First-principles data

crystal	case	method	length of the newly formed Al-N bond in the product [Å]
AlN (10-10) surface, NH2:Al = 1:1 and H:N = 1:1 in the top layer, NH2 on Al and H on N	reaction N-H* + AlCl3 → N-AlCl2* + HCl (first ligand exchange), cell cross-section 0.93 nm² parallel to the surface	r2SCAN+rVV10	1.80